formula	space group	method	mean atomic volume [Å^3/atom]
Be2SnSiP4	I-4	r²SCAN	18
Ti₄WRu₃	P4/mmm	r2SCAN+rVV10	15
Cd₆ZnTe₇	R3m	r²SCAN	34
Zr₈LiPdAg₂	I4/mmm	r²SCAN	21